Relaxed structures from a DFT study of interstitial K in HfZrO4 (P21)

They can include metastable forms and reference structures, such as a clean host or a free molecule. Learned potentials proposed many of the starting structures, and made any amorphous part.

A periodic cell (Hf16KO64Zr16, charge -2, net moment 1 μB), relaxed in HSE06 with forces of up to 0.15 eV/Å left:
97
Lattice="-0.0046 0 10.5321 10.0993 0 5.2652 -0.0023 10.1551 5.266" pbc="T T T"
O 2.21 0.695 1.918
Zr 1.237 2.533 2.411
Zr 3.94 0.077 2.816
O 2.955 3.16 3.284
O 0.127 1.28 3.721
O 5.217 1.368 3.911
O 0.188 6.279 3.882
O 0.314 3.802 3.998
O 7.877 0.761 4.537
O 2.86 0.743 4.568
Hf 3.849 2.564 5.154
Hf 6.183 0.106 5.446
Hf 1.261 5.093 5.43
O 2.199 3.327 5.994
O 7.241 3.278 5.992
O 2.179 8.311 6.004
O 0.094 1.406 6.206
O 9.909 1.232 6.407
O 4.846 1.33 6.525
O 4.873 6.38 6.508
O 4.878 3.848 6.72
O 2.224 0.718 7.195
O 7.214 0.757 7.231
O 7.207 5.747 7.23
O 2.267 5.809 7.195
Zr 1.185 2.489 7.713
Zr 6.226 2.597 7.746
Zr 6.226 7.698 7.69
Zr 1.245 7.6 7.789
Zr 3.87 0.028 8.088
Zr 3.945 5.112 8.087
Zr 8.923 5.096 8.05
O 8.002 3.199 8.543
O 2.889 3.255 8.583
O 2.882 8.407 8.658
O 7.992 7.832 8.761
O 0.132 1.147 9.023
O 5.219 1.283 9.123
O 0.182 6.325 9.133
O 5.241 6.421 9.141
O 0.165 3.755 9.275
O 5.313 3.825 9.252
O 5.236 8.952 9.34
O 0.18 8.878 9.41
O 2.836 0.683 9.833
O 2.855 5.851 9.817
O 7.995 5.496 9.893
O 7.901 0.768 10.043
Hf 9.013 2.638 10.218
Hf 3.867 2.513 10.277
Hf 3.902 7.636 10.361
Hf 8.746 7.281 10.637
Hf 1.196 5.04 10.687
Hf 1.236 10.108 10.696
Hf 6.179 5.022 10.836
O 2.063 3.158 11.13
O 7.258 8.545 11.232
O 7.199 3.299 11.295
O 2.201 8.309 11.288
O 4.482 3.913 11.578
O 4.975 1.31 11.768
O 10.081 6.29 11.796
O 4.909 6.467 11.787
O 9.852 3.778 11.935
O 4.858 8.96 11.942
O 9.957 8.861 12.115
O 7.556 6.245 12.222
O 2.155 5.737 12.412
K 8.175 1.658 12.633
Zr 5.837 2.998 13.014
Zr 1.256 7.474 13.033
Zr 6.223 7.722 12.994
Zr 4.043 5.082 13.308
Zr 8.868 5.056 13.35
Zr 8.902 10.151 13.326
O 2.85 8.356 13.901
O 7.899 8.427 13.927
O 7.782 3.447 14.002
O 5.338 6.45 14.431
O 5.211 8.932 14.581
O 5.111 3.923 14.809
O 0.115 8.703 14.848
O 7.951 5.822 15.066
O 2.869 5.864 15.065
Hf 8.91 2.546 15.644
Hf 3.865 7.617 15.633
Hf 8.927 7.586 15.628
Hf 6.259 5.151 15.99
Hf 6.208 10.046 16.006
Hf 1.175 10.094 16.008
O 7.104 8.036 16.339
O 9.91 6.34 17.004
O 9.89 3.806 17.182
O 4.726 8.893 17.159
O 9.912 8.885 17.343
O 7.017 9.772 17.956
Zr 8.859 9.607 18.952

A periodic cell (Hf16KO64Zr16, charge -3), relaxed in HSE06 with forces of up to 0.13 eV/Å left:
97
Lattice="-0.0046 0 10.5321 10.0993 0 5.2652 -0.0023 10.1551 5.266" pbc="T T T"
O 2.199 0.686 1.923
Zr 1.222 2.533 2.418
Zr 3.932 0.061 2.814
O 2.939 3.163 3.289
O 0.109 1.282 3.724
O 5.191 1.364 3.907
O 0.212 6.264 3.886
O 0.306 3.796 4.008
O 2.842 0.736 4.572
O 7.837 0.826 4.582
O 2.889 5.846 4.555
Hf 3.831 2.56 5.152
Hf 6.165 0.109 5.446
Hf 1.249 5.102 5.428
O 2.192 3.329 6.003
O 7.227 3.27 5.99
O 2.19 8.316 6.006
O 0.103 1.439 6.204
O 9.901 1.242 6.419
O 4.834 1.33 6.524
O 4.875 6.376 6.505
O 4.862 3.842 6.72
O 2.21 0.713 7.214
O 7.176 5.697 7.223
O 2.257 5.81 7.206
O 7.194 0.742 7.253
Zr 1.177 2.5 7.723
Zr 6.218 2.601 7.748
Zr 6.241 7.677 7.692
Zr 1.238 7.61 7.766
Zr 8.901 0.002 8.048
Zr 3.87 0.018 8.091
Zr 3.945 5.115 8.086
Zr 8.911 5.122 8.07
O 7.994 3.195 8.544
O 2.888 3.253 8.588
O 2.888 8.383 8.649
O 8.054 7.7 8.653
O 0.124 1.173 9.065
O 5.213 1.289 9.124
O 0.192 6.343 9.139
O 5.247 6.415 9.144
O 0.17 3.774 9.28
O 5.314 3.828 9.254
O 5.226 8.942 9.347
O 0.197 8.892 9.36
O 2.842 0.675 9.839
O 2.866 5.837 9.824
O 8.012 5.481 9.915
O 7.902 0.763 10.06
Hf 8.995 2.649 10.23
Hf 3.869 2.514 10.279
Hf 3.9 7.631 10.367
Hf 8.775 7.359 10.587
Hf 1.202 5.049 10.71
Hf 1.208 10.108 10.709
Hf 6.196 5.028 10.845
O 2.06 3.152 11.137
O 7.208 8.526 11.212
O 7.194 3.279 11.297
O 2.209 8.322 11.278
O 4.485 3.912 11.58
O 4.963 1.309 11.772
O 10.078 6.318 11.784
O 4.914 6.465 11.79
O 9.848 3.8 11.945
O 4.85 8.963 11.945
O 9.927 8.867 12.037
O 7.554 6.253 12.224
O 2.159 5.74 12.418
K 8.187 1.619 12.655
Zr 5.841 2.994 13.016
Zr 1.221 7.534 13.03
Zr 6.229 7.728 12.99
Zr 4.035 5.084 13.309
Zr 8.869 5.084 13.351
O 2.921 8.318 13.867
O 7.919 8.425 13.916
O 7.785 3.464 13.994
O 5.343 6.445 14.428
O 5.237 8.938 14.587
O 0.335 8.684 14.697
O 5.103 3.913 14.808
O 7.96 5.83 15.08
Hf 8.911 2.566 15.649
Hf 3.871 7.615 15.622
Hf 8.951 7.611 15.644
Hf 6.261 5.142 15.98
Hf 6.214 10.037 16.034
Hf 1.17 10.102 15.991
O 7.115 8.042 16.338
O 9.905 6.333 17.011
O 9.885 3.813 17.196
O 4.72 8.886 17.154
O 9.917 8.865 17.287
O 6.973 9.756 18.002
Zr 8.829 9.605 19.054

A periodic cell (Hf16KO64Zr16, charge -4, net moment 1 μB), relaxed in HSE06 with forces of up to 0.10 eV/Å left:
97
Lattice="-0.0046 0 10.5321 10.0993 0 5.2652 -0.0023 10.1551 5.266" pbc="T T T"
O 0.064 1.476 1.073
O 2.44 1.026 1.806
Zr 1.179 2.648 2.424
Zr 4.013 0.082 2.775
O 2.904 3.305 3.313
O 5.278 1.325 3.854
O 0.199 6.442 3.898
O 0.375 1.464 3.967
O 0.154 3.92 3.978
O 2.901 0.676 4.543
O 7.916 0.779 4.542
O 2.881 5.7 4.612
Hf 3.85 2.523 5.044
Hf 1.118 5.053 5.441
Hf 6.231 0.045 5.497
Hf 1.105 0.116 5.565
O 2.08 3.074 5.822
O 7.215 3.322 5.952
O 2.146 8.477 6.06
O 4.986 6.335 6.445
O 4.836 1.287 6.485
O 4.833 3.804 6.585
O 7.318 1.016 7.025
O 2.141 0.73 7.233
O 7.258 5.861 7.181
O 1.823 4.934 7.399
Zr 6.223 2.604 7.714
Zr 1.189 2.723 7.701
Zr 1.725 7.023 7.723
Zr 6.236 7.643 7.752
Zr 3.852 5.078 7.968
Zr 3.879 0.019 8.08
Zr 8.916 5.184 8.1
K 1.094 9.611 8.098
O 2.963 3.094 8.594
O 7.885 3.394 8.599
O 3.06 8.433 8.594
O 7.951 8.357 8.62
O 5.228 1.288 9.077
O 0.187 1.357 9.059
O 5.251 6.403 9.134
O 0.206 6.419 9.216
O 5.212 3.845 9.334
O 0.181 3.874 9.315
O 5.359 8.943 9.326
O 7.801 0.835 9.7
O 2.75 5.983 9.668
O 2.889 0.722 9.811
O 7.91 5.88 9.861
Hf 8.931 2.551 10.262
Hf 3.888 7.699 10.318
Hf 3.846 2.541 10.38
Hf 8.979 7.724 10.397
Hf 6.205 0.001 10.624
Hf 1.149 0.084 10.589
Hf 6.22 5.1 10.684
Hf 1.149 5.177 10.693
O 7.198 3.239 11.173
O 2.233 3.471 11.182
O 2.105 8.379 11.162
O 7.248 8.453 11.329
O 4.951 1.3 11.69
O 4.823 6.369 11.705
O 9.649 9.136 11.697
O 9.824 1.336 11.778
O 9.764 3.851 11.834
O 9.951 6.421 11.784
O 4.866 3.829 11.937
O 4.734 8.912 11.876
O 7.213 0.705 12.429
O 2.188 5.851 12.45
O 7.147 5.684 12.455
Zr 6.296 2.592 12.941
Zr 1.195 7.682 13.015
Zr 6.125 7.665 13.05
Zr 8.903 0.078 13.334
Zr 3.885 5.096 13.309
Zr 8.907 5.218 13.326
Zr 8.3 9.7 13.283
O 7.963 3.259 13.833
O 8.024 7.718 13.81
O 2.86 8.306 13.906
O 5.197 6.333 14.407
O 5.256 3.815 14.535
O 0.229 8.954 14.554
O 5.095 8.85 14.687
O 9.691 9.189 14.958
O 7.983 5.631 15.177
Hf 8.922 2.599 15.631
Hf 8.889 7.556 15.719
Hf 3.745 7.527 15.769
Hf 6.221 5.067 15.915
O 7.22 8.379 16.46
O 9.923 6.406 17.092
O 9.884 3.919 17.187
O 4.892 8.9 17.246
O 9.949 8.947 17.349

A periodic cell (Hf16KO64Zr16, charge -5), relaxed in HSE06 with forces of up to 0.18 eV/Å left:
97
Lattice="-0.0046 0 10.5321 10.0993 0 5.2652 -0.0023 10.1551 5.266" pbc="T T T"
O 0.052 1.488 1.083
O 2.413 1.014 1.822
Zr 1.178 2.654 2.429
Zr 4.009 0.073 2.765
O 2.936 3.251 3.275
O 5.282 1.315 3.852
O 0.199 6.458 3.896
O 0.378 1.462 3.97
O 0.169 3.931 3.965
O 2.917 5.575 4.515
O 2.902 0.671 4.556
O 7.914 0.776 4.552
Hf 3.857 2.528 5.03
Hf 6.226 0.045 5.507
Hf 1.172 5.083 5.491
Hf 1.11 0.122 5.579
O 2.103 3.089 5.833
O 7.21 3.329 5.947
O 2.178 8.576 6.101
O 4.985 6.341 6.442
O 4.835 1.29 6.49
O 4.832 3.811 6.568
O 7.321 1.031 7.028
O 2.139 0.72 7.243
O 7.265 5.859 7.172
O 1.762 4.908 7.475
Zr 6.215 2.618 7.709
Zr 1.188 2.728 7.708
Zr 1.727 7.025 7.663
Zr 6.238 7.645 7.754
Zr 3.821 5.093 7.951
Zr 3.886 0.008 8.103
Zr 8.93 5.188 8.104
K 1.105 9.57 8.146
O 2.98 3.087 8.579
O 7.891 3.399 8.596
O 3.097 8.421 8.577
O 7.954 8.365 8.624
O 5.229 1.293 9.076
O 0.183 1.37 9.064
O 5.246 6.4 9.126
O 0.195 6.428 9.208
O 5.231 3.844 9.319
O 0.168 3.872 9.326
O 5.367 8.939 9.346
O 7.793 0.845 9.71
O 2.758 5.985 9.68
O 2.885 0.745 9.809
O 7.907 5.895 9.852
Hf 8.945 2.566 10.257
Hf 3.881 7.699 10.312
Hf 3.859 2.551 10.363
Hf 8.986 7.736 10.408
Hf 1.162 0.097 10.62
Hf 6.231 5.105 10.674
Hf 1.15 5.186 10.681
O 2.094 8.383 11.147
O 7.21 3.245 11.169
O 2.238 3.473 11.17
O 7.248 8.46 11.338
O 4.941 1.297 11.683
O 4.835 6.371 11.695
O 9.651 9.149 11.721
O 9.829 1.346 11.782
O 9.767 3.849 11.828
O 9.909 6.426 11.792
O 4.881 3.819 11.906
O 4.719 8.909 11.882
O 7.217 0.707 12.43
O 2.19 5.854 12.43
O 7.149 5.682 12.454
Zr 6.303 2.582 12.932
Zr 1.184 7.683 13.018
Zr 6.11 7.678 13.062
Zr 8.904 0.087 13.344
Zr 3.898 5.078 13.269
Zr 8.917 5.213 13.315
Zr 8.289 9.715 13.296
O 7.965 3.243 13.827
O 8.006 7.734 13.817
O 2.838 8.283 13.919
O 5.199 6.32 14.394
O 5.275 3.805 14.514
O 0.231 8.969 14.573
O 5.074 8.848 14.686
O 9.666 9.204 14.977
O 7.978 5.63 15.164
Hf 8.917 2.603 15.637
Hf 8.885 7.552 15.712
Hf 3.623 7.389 15.787
Hf 6.215 5.077 15.904
Hf 6.185 10.133 15.885
O 7.226 8.375 16.461
O 9.923 6.411 17.086
O 9.885 3.929 17.181
O 4.931 8.915 17.273
O 9.95 8.957 17.362

A periodic cell (Hf16KO64Zr16, net moment 1 μB), relaxed in HSE06:
97
Lattice="-0.0046 0 10.5321 10.0993 0 5.2652 -0.0023 10.1551 5.266" pbc="T T T"
O 2.006 0.385 2.143
Zr 1.182 2.427 2.473
Zr 3.866 0.01 2.805
O 5.211 1.299 3.845
O 0.175 1.307 3.882
O 0.19 6.379 3.872
O 0.18 3.842 4.075
O 2.849 0.776 4.576
O 2.885 5.797 4.652
Hf 3.846 2.54 5.129
Hf 1.154 0.041 5.449
Hf 6.246 0.042 5.415
Hf 1.146 5.123 5.464
O 2.172 3.303 5.968
O 7.291 3.325 6.024
O 2.114 8.247 5.958
O 4.873 1.309 6.435
O 4.837 6.391 6.512
O 9.762 1.301 6.559
O 4.878 3.832 6.794
O 7.204 0.737 7.169
O 2.114 0.757 7.213
O 2.132 5.796 7.232
O 7.202 5.813 7.261
Zr 6.242 2.548 7.75
Zr 1.129 2.588 7.715
Zr 1.207 7.706 7.72
Zr 6.211 7.635 7.771
Zr 8.892 0.038 8.064
Zr 3.837 5.11 8.068
Zr 8.922 5.09 8.111
O 7.933 3.283 8.614
O 2.931 8.321 8.609
O 7.929 8.367 8.617
O 2.771 3.34 8.659
O 5.371 1.114 9.05
O 0.167 1.33 9.132
O 0.078 6.475 9.11
O 5.188 6.328 9.162
O 0.172 3.921 9.338
O 0.177 8.943 9.324
O 5.251 8.91 9.295
O 5.166 3.726 9.437
O 7.934 0.735 9.84
O 7.93 5.821 9.847
O 2.682 5.956 9.798
O 3.003 0.111 9.861
Hf 3.744 1.998 9.938
Hf 8.935 2.565 10.366
Hf 3.865 7.643 10.362
Hf 8.943 7.661 10.373
Hf 0.891 5.361 10.629
Hf 6.222 0.013 10.701
Hf 6.261 5.028 10.739
Hf 1.166 0.076 10.779
O 1.96 2.175 11.035
O 7.29 3.279 11.248
K 3.263 4.148 11.169
O 7.266 8.408 11.232
O 2.205 8.438 11.266
O 4.823 1.338 11.679
O 9.885 1.321 11.757
O 4.795 6.354 11.76
O 9.903 6.396 11.761
O 4.914 8.89 11.851
O 9.893 8.933 11.924
O 9.9 3.862 11.956
O 5.227 4.038 12.316
O 7.219 0.713 12.441
O 2.08 5.795 12.424
O 7.251 5.911 12.432
Zr 1.174 7.64 13.015
Zr 6.223 7.66 12.973
Zr 6.275 2.53 13.061
Zr 3.833 10.036 13.217
Zr 8.923 0.03 13.341
Zr 8.87 5.147 13.316
Zr 3.92 5.215 13.532
O 2.88 3.276 13.712
O 2.966 8.075 13.776
O 7.92 3.336 13.908
O 7.9 8.378 13.873
O 5.306 6.377 14.465
O 5.274 8.847 14.553
O 0.207 8.943 14.587
O 5.157 3.851 14.781
O 7.888 0.83 15.053
O 7.917 5.843 15.133
Hf 8.954 2.592 15.645
Hf 8.843 7.74 15.616
Hf 3.865 7.702 15.651
Hf 6.237 5.113 16.04
O 7.182 8.358 16.535
O 9.778 6.47 17.046
O 10.077 3.883 17.183
O 4.842 8.926 17.203
O 9.902 8.946 17.197

A periodic cell (Hf16KO64Zr16, charge -1, net moment 2 μB), relaxed in HSE06 with forces of up to 0.17 eV/Å left:
97
Lattice="-0.0046 0 10.5321 10.0993 0 5.2652 -0.0023 10.1551 5.266" pbc="T T T"
O 2.177 0.624 1.878
Zr 1.207 2.318 2.428
O 2.941 3.14 3.273
O 0.114 1.233 3.805
O 5.219 1.234 3.848
O 0.113 6.379 3.887
O 0.107 3.773 4.143
O 2.781 0.791 4.489
O 2.843 5.819 4.509
O 7.875 0.722 4.556
Hf 3.843 2.543 5.042
Hf 1.129 0.035 5.422
Hf 1.143 5.102 5.524
O 2.195 3.315 5.96
O 7.232 3.263 5.983
O 2.175 8.309 5.981
O 9.94 1.199 6.415
O 4.852 1.26 6.438
O 4.85 6.326 6.464
O 4.861 3.797 6.645
O 2.195 0.814 7.146
O 7.214 0.721 7.183
O 2.165 5.814 7.182
O 7.229 5.813 7.171
Zr 1.192 2.528 7.716
Zr 6.191 2.518 7.699
Zr 1.179 7.641 7.738
Zr 6.187 7.615 7.756
Zr 3.88 5.078 8.016
Zr 3.852 0.021 8.062
Zr 8.829 5.024 8.077
Zr 3.874 10.095 8.113
O 2.844 3.294 8.611
O 7.855 3.265 8.628
O 2.86 8.304 8.641
O 7.868 8.344 8.619
O 0.158 1.259 9.083
O 5.209 1.269 9.106
O 0.171 6.324 9.073
O 5.201 6.311 9.079
O 0.155 3.763 9.294
O 5.226 3.793 9.274
O 0.174 8.869 9.311
O 5.2 8.857 9.358
O 2.823 5.758 9.736
O 7.877 0.703 9.81
O 2.815 0.824 9.809
O 7.882 5.822 9.798
Hf 8.921 7.609 10.349
Hf 3.868 2.55 10.351
Hf 8.89 2.5 10.364
Hf 1.124 5.016 10.487
Hf 3.746 7.481 10.509
Hf 6.261 5.026 10.644
Hf 6.191 10.119 10.687
O 2.195 3.34 11.25
O 2.187 8.58 11.187
O 7.263 3.259 11.258
O 7.269 8.392 11.273
O 5.117 6.367 11.645
O 4.841 1.244 11.728
O 9.887 1.284 11.737
O 9.878 6.35 11.759
O 4.889 3.76 11.856
O 9.918 8.863 11.937
O 9.926 3.808 11.971
O 4.851 8.866 11.991
O 2.779 6.449 12.157
O 7.2 0.697 12.446
O 7.27 5.781 12.456
Zr 1.226 7.768 12.94
Zr 6.217 2.508 12.991
Zr 6.26 7.63 12.978
K 1.479 4.958 13.207
Zr 4.112 5.11 13.255
Zr 8.883 5.056 13.308
Zr 8.874 10.095 13.302
O 7.918 3.211 13.867
O 7.944 8.298 13.891
O 2.823 8.524 14.012
O 5.312 6.393 14.431
O 5.298 3.775 14.578
O 0.098 8.91 14.6
O 5.232 8.893 14.584
O 7.949 5.745 15.124
Hf 8.89 2.496 15.629
Hf 3.86 7.595 15.604
Hf 8.92 7.585 15.652
Hf 1.187 10.094 15.891
Hf 6.23 5.068 15.963
Hf 6.203 10.121 15.967
O 7.191 8.301 16.488
O 10.063 6.297 16.953
O 9.768 8.884 17.126
O 9.87 3.716 17.189
O 4.838 8.864 17.22
Zr 8.892 10.144 18.59

A periodic cell (Hf16KO64Zr16, charge +1), relaxed in DD-RSH-CAM with forces of up to 0.12 eV/Å left:
97
Lattice="-0.0046 0 10.5321 10.0993 0 5.2652 -0.0023 10.1551 5.266" pbc="T T T"
O 2.023 0.408 2.119
Zr 1.19 2.428 2.489
O 5.19 1.279 3.8
O 0.132 1.292 3.86
O 0.174 6.371 3.856
O 0.16 3.831 4.096
O 2.801 0.819 4.533
O 2.872 5.826 4.625
Hf 3.843 2.515 5.128
Hf 1.155 0.038 5.44
Hf 6.264 0.013 5.396
Hf 1.158 5.105 5.457
O 2.208 3.343 5.997
O 7.311 3.333 6.047
O 2.169 8.326 5.967
O 4.876 1.248 6.373
O 9.78 1.288 6.538
O 4.862 6.358 6.503
O 4.906 3.797 6.826
O 7.21 0.749 7.153
O 2.188 0.83 7.171
O 2.172 5.83 7.209
O 7.228 5.842 7.245
Zr 1.14 2.587 7.725
Zr 1.214 7.693 7.712
Zr 6.253 2.515 7.755
Zr 6.216 7.611 7.786
Zr 8.89 0.027 8.047
Zr 3.839 5.072 8.056
Zr 8.911 5.079 8.115
Zr 3.843 10.125 8.09
O 7.896 3.32 8.641
O 7.9 8.4 8.639
O 2.802 3.287 8.678
O 2.89 8.341 8.656
O 5.15 1.121 8.909
O 0.155 1.334 9.117
O 5.16 6.303 9.136
O 0.075 6.464 9.101
O 0.166 3.914 9.348
O 0.161 8.937 9.347
O 5.223 8.878 9.331
O 5.17 3.695 9.493
O 2.893 0.294 9.68
O 7.837 0.803 9.776
O 7.909 5.847 9.837
O 2.658 5.962 9.781
Hf 3.771 2.027 10.063
Hf 8.926 2.555 10.366
Hf 3.86 7.603 10.372
Hf 8.937 7.647 10.378
Hf 0.88 5.348 10.63
Hf 6.274 5.006 10.747
Hf 1.163 0.085 10.775
O 1.992 2.23 11.086
K 3.272 4.23 11.166
O 7.324 3.303 11.29
O 7.293 8.422 11.263
O 2.292 8.53 11.337
O 4.843 1.309 11.639
O 9.913 1.314 11.739
O 9.933 6.39 11.744
O 4.817 6.318 11.753
O 4.943 8.833 11.889
O 9.915 8.921 11.947
O 9.927 3.856 11.976
O 5.223 3.99 12.324
O 7.241 0.725 12.412
O 2.097 5.843 12.409
O 7.274 5.915 12.432
Zr 1.169 7.623 13.032
Zr 6.249 7.628 12.993
Zr 6.307 2.51 13.073
Zr 3.782 9.942 13.123
Zr 8.921 0.02 13.343
Zr 8.88 5.129 13.314
Zr 3.938 5.182 13.546
O 2.861 3.315 13.731
O 2.948 8.124 13.808
O 7.903 3.364 13.935
O 7.874 8.414 13.907
O 5.303 6.367 14.456
O 0.185 8.94 14.61
O 5.231 8.855 14.581
O 5.144 3.847 14.806
O 7.863 0.86 15.028
O 7.912 5.862 15.121
Hf 8.951 2.585 15.646
Hf 8.846 7.726 15.621
Hf 3.878 7.658 15.672
Hf 6.262 5.091 16.046
Hf 6.232 10.124 15.954
O 7.203 8.385 16.551
O 9.795 6.474 17.032
O 10.081 3.884 17.204
O 4.86 8.902 17.234
O 9.937 8.942 17.222

A periodic cell (Hf16KO64Zr16, charge -1), relaxed in DD-RSH-CAM:
97
Lattice="-0.0046 0 10.5321 10.0993 0 5.2652 -0.0023 10.1551 5.266" pbc="T T T"
O 2.017 0.413 2.137
Zr 1.179 2.414 2.465
Zr 3.869 0.017 2.787
O 5.205 1.308 3.826
O 0.158 1.292 3.855
O 0.173 6.37 3.85
O 0.18 3.829 4.112
O 2.847 0.767 4.582
O 2.868 5.799 4.656
Hf 3.872 2.521 5.116
Hf 6.247 0.033 5.41
Hf 1.145 5.084 5.505
O 2.233 3.254 6.018
O 7.307 3.356 6.043
O 2.107 8.256 5.97
O 4.901 1.319 6.415
O 9.781 1.287 6.541
O 4.86 6.42 6.491
O 4.894 3.851 6.835
O 2.03 0.491 7.188
O 7.214 0.767 7.155
O 2.158 5.842 7.217
O 7.225 5.846 7.252
Zr 1.363 2.381 7.744
Zr 1.201 7.686 7.715
Zr 6.248 2.56 7.761
Zr 6.217 7.647 7.76
Zr 8.88 0.034 8.047
Zr 3.833 5.138 8.092
Zr 8.927 5.078 8.107
O 7.925 3.307 8.635
O 2.913 8.355 8.6
O 7.916 8.393 8.621
O 2.678 3.57 8.802
O 5.343 1.159 9.053
O 0.173 1.306 9.125
O 0.069 6.439 9.08
O 5.188 6.356 9.149
O 0.135 8.911 9.3
O 5.242 8.93 9.288
O 0.069 3.927 9.413
O 5.159 3.752 9.456
O 7.915 0.761 9.816
O 7.918 5.845 9.833
O 2.694 6.007 9.809
O 3.077 0.071 9.947
Hf 3.702 2.08 9.896
Hf 8.961 2.552 10.4
Hf 3.861 7.661 10.359
Hf 8.943 7.655 10.362
Hf 0.907 5.339 10.596
Hf 6.204 0.035 10.687
Hf 1.133 10.128 10.658
Hf 1.193 0.06 10.773
Hf 6.275 5.044 10.757
O 1.966 2.183 11.024
K 3.276 4.182 11.198
O 2.144 8.341 11.207
O 7.266 8.424 11.236
O 7.327 3.32 11.268
O 4.848 1.341 11.684
O 9.928 1.288 11.727
O 4.813 6.372 11.748
O 9.918 6.384 11.734
O 4.892 8.913 11.862
O 9.9 8.923 11.925
O 9.961 3.836 11.994
O 0.006 3.872 11.968
O 5.243 4.052 12.336
O 7.254 0.742 12.41
O 2.096 5.799 12.446
O 7.274 5.93 12.432
Zr 6.27 2.518 13.035
Zr 1.176 7.63 12.992
Zr 6.21 7.663 12.969
Zr 8.94 0.025 13.318
Zr 8.889 5.076 13.297
Zr 3.813 10.09 13.266
Zr 3.901 5.216 13.555
O 2.87 3.27 13.723
O 2.939 8.097 13.781
O 7.876 3.333 13.921
O 7.871 8.404 13.87
O 5.273 6.397 14.45
O 5.271 8.864 14.546
O 0.199 8.934 14.584
O 5.134 3.876 14.804
O 7.877 0.828 15.032
O 7.875 5.867 15.11
Hf 8.936 2.569 15.644
Hf 3.852 7.731 15.643
Hf 8.81 7.702 15.601
Hf 6.234 5.126 16.044
O 7.181 8.379 16.531
O 9.794 6.438 17.008
O 4.852 8.935 17.208
O 9.868 8.912 17.181

A periodic cell (Hf16KO64Zr16, charge -2, net moment 1 μB), relaxed in DD-RSH-CAM:
97
Lattice="-0.0046 0 10.5321 10.0993 0 5.2652 -0.0023 10.1551 5.266" pbc="T T T"
O 2.225 0.716 1.911
Zr 1.235 2.528 2.416
Zr 3.933 0.066 2.814
O 2.926 3.188 3.301
O 0.099 1.284 3.698
O 5.192 1.362 3.896
O 0.178 6.278 3.855
O 0.294 3.801 4.012
O 7.865 0.766 4.529
O 2.836 0.759 4.553
Hf 3.842 2.549 5.151
Hf 1.263 5.086 5.419
Hf 6.189 0.092 5.451
O 2.212 3.344 6.008
O 7.253 3.294 6.005
O 2.193 8.327 6.019
O 0.108 1.401 6.194
O 9.924 1.229 6.387
O 4.864 1.322 6.509
O 4.887 6.367 6.489
O 4.888 3.838 6.734
O 2.249 0.747 7.182
O 7.235 0.783 7.222
O 2.286 5.833 7.175
O 7.229 5.772 7.212
Zr 1.188 2.482 7.712
Zr 6.227 2.589 7.749
Zr 6.231 7.694 7.686
Zr 1.252 7.589 7.79
Zr 8.919 5.085 8.045
Zr 3.868 0.013 8.086
Zr 3.941 5.104 8.078
O 7.983 3.22 8.558
O 2.869 3.281 8.596
O 2.864 8.426 8.673
O 7.969 7.859 8.779
O 0.122 1.15 9.004
O 5.198 1.28 9.1
O 0.17 6.319 9.111
O 5.22 6.421 9.112
O 0.151 3.753 9.29
O 5.302 3.82 9.256
O 0.163 8.878 9.438
O 5.224 8.95 9.357
O 2.821 0.7 9.817
O 2.84 5.866 9.798
O 7.98 5.517 9.877
O 7.883 0.778 10.041
Hf 9.008 2.621 10.216
Hf 3.863 2.508 10.274
Hf 3.902 7.621 10.359
Hf 8.741 7.279 10.632
Hf 1.202 5.027 10.681
Hf 1.243 10.094 10.706
Hf 6.184 5.006 10.832
O 2.071 3.17 11.144
O 7.211 3.304 11.303
O 2.227 8.326 11.305
O 7.275 8.552 11.259
O 4.495 3.892 11.583
O 4.982 1.299 11.757
O 10.094 6.29 11.773
O 4.928 6.456 11.77
O 9.861 3.77 11.95
O 4.88 8.951 11.968
O 9.981 8.862 12.148
O 7.568 6.249 12.222
O 2.18 5.752 12.392
K 8.193 1.662 12.637
Zr 5.843 2.991 13.019
Zr 1.272 7.456 13.03
Zr 6.229 7.703 13.006
Zr 8.869 5.047 13.343
Zr 4.048 5.06 13.302
Zr 8.899 10.14 13.321
O 2.829 8.377 13.917
O 7.883 8.444 13.935
O 7.777 3.457 14.006
O 5.317 6.444 14.419
O 5.195 8.928 14.601
O 5.101 3.912 14.817
O 0.08 8.711 14.884
O 7.932 5.834 15.043
O 2.849 5.88 15.041
Hf 8.906 2.538 15.65
Hf 3.864 7.606 15.638
Hf 8.923 7.567 15.624
Hf 6.263 5.135 15.987
Hf 6.214 10.033 16.016
Hf 1.184 10.086 16.013
O 7.113 8.042 16.346
O 9.927 6.33 16.985
O 9.9 3.798 17.197
O 4.738 8.878 17.179
O 9.935 8.871 17.376
O 7.032 9.781 17.954
Zr 8.863 9.607 18.955
